DFT results

[r2SCAN+rVV10] As2Te3(100)/Nd2O3(0001) interface: work of separation = 0.25 J/m², shortest distance across = 3.25 Å, interface dipole = -0.05 eV
[r2SCAN+rVV10] CoAl(110)/B13C2(01-12) interface: work of separation = 3.68 J/m², shortest distance across = 1.93 Å, contact potential = -0.26 eV
[r2SCAN+rVV10] Mn2Au(001)/Sr3SnO(100) interface: work of separation = 1.95 J/m², shortest distance across = 2.78 Å, contact potential = 1.69 eV
[r2SCAN+rVV10] Fm-3m LiF(100) on Fm-3m AgCl(100): work of separation = 0.33 J/m², shortest distance across = 2.84 Å, interface dipole = -0.83 eV
[r2SCAN+rVV10] Cu3Au(111) on Al2O3(01−12) (corundum structure) (remark: this method failed a lab check: a work of adhesion's change between two substrates): work of separation = 1.25 J/m², work of adhesion (at most twice the metal's surface energy) = 1.25 J/m², contact angle = 103 degrees
[r2SCAN+rVV10] Ge2Sb2Te5(0001)/cubic ZnS(110) interface: work of separation = 0.28 J/m², shortest distance across = 3.13 Å, interface dipole = -0.41 eV
[r2SCAN+rVV10] TiSb2(101)/Ru2Si(001) interface: work of separation = 2.52 J/m², shortest distance across = 2.43 Å, contact potential = -0.21 eV
[r2SCAN+rVV10] AlGaN2(100) [wurtzite (11-20)]/cubic HfO2(110) interface: work of separation = 2.10 J/m², shortest distance across = 1.78 Å, interface dipole = 1.66 eV
[r2SCAN+rVV10] PdGa(110)/SrHg(110) interface: work of separation = 1.98 J/m², shortest distance across = 2.70 Å, contact potential = 1.62 eV
[r2SCAN+rVV10] Bi(0001) coating on ZrSi2(001) (C49 type): work of separation = 0.80 J/m², work of adhesion (at most twice the metal's surface energy) = 0.62 J/m², contact angle = 0 degrees, spacing = 2.45 Å
[r2SCAN+rVV10] Mn2Au(110)/CaAg(010) interface: work of separation = 1.80 J/m², shortest distance across = 2.86 Å, contact potential = 2.03 eV
[r2SCAN+rVV10] Au(111) coating on VSi2(0001) (C40 type): work of separation = 2.54 J/m², work of adhesion (at most twice the metal's surface energy) = 2.45 J/m², contact angle = 0 degrees, spacing = 2.20 Å
[r2SCAN+rVV10] AgMg(110) coating on OsB2(110) (ruthenium diboride type): work of separation = 2.69 J/m², work of adhesion (at most twice the metal's surface energy) = 2.18 J/m², contact angle = 0 degrees, spacing = 1.94 Å
[r2SCAN+rVV10] CaTe(100)/Ba2TiO4(001) interface: work of separation = 0.57 J/m², shortest distance across = 2.25 Å, interface dipole = 2.18 eV
[r2SCAN+rVV10] Cu3Au(111) coating on TiSi-terminated Ti5Si3(10−11) (Mn5Si3 type) (remark: this method failed its lab check): work of separation = 3.37 J/m², work of adhesion (at most twice the metal's surface energy) = 3.26 J/m², contact angle = 0 degrees
[r2SCAN+rVV10] P6/mmm BaAg5(10-10) on Fm-3m HoS(100): work of separation = 1.18 J/m², shortest distance across = 2.53 Å, contact potential = 1.73 eV
[r2SCAN+rVV10] Rb2PtC2(10-10)/BaMg2P2(0001) interface: work of separation = 0.27 J/m², shortest distance across = 2.95 Å, interface dipole = -1.61 eV
[r2SCAN+rVV10] Pm-3m YAg(110) on I4/m Ti5Te4(100): work of separation = 0.99 J/m², shortest distance across = 2.89 Å, contact potential = -0.39 eV
[r2SCAN+rVV10] InOF(100)/Ca3VN3(001) interface: work of separation = 2.34 J/m², shortest distance across = 2.26 Å, interface dipole = 2.07 eV
[r2SCAN+rVV10] SrSn(010)/YZn(110) interface: work of separation = 1.30 J/m², shortest distance across = 3.08 Å, contact potential = -1.72 eV
[r2SCAN+rVV10] Ca(111)/Cu2CdSiSe4(010) interface (remark: this method failed a lab check: work of separation): work of separation = 1.59 J/m²
[r2SCAN+rVV10] Al(111) coating on Sr-terminated SrSnO3(010) (orthorhombic perovskite type) (remark: this method failed its lab check): work of separation = 1.05 J/m², work of adhesion (at most twice the metal's surface energy) = 1.05 J/m², contact angle = 89 degrees
[r2SCAN+rVV10] TiB(001)/RbN3(001) interface (remark: this method failed a lab check: work of separation): work of separation = 2.94 J/m²
[r2SCAN+rVV10] Al(001) coating on ReB2(11−20) (rhenium diboride type): work of separation = 3.92 J/m², work of adhesion (at most twice the metal's surface energy) = 2.39 J/m², contact angle = 0 degrees, spacing = 1.69 Å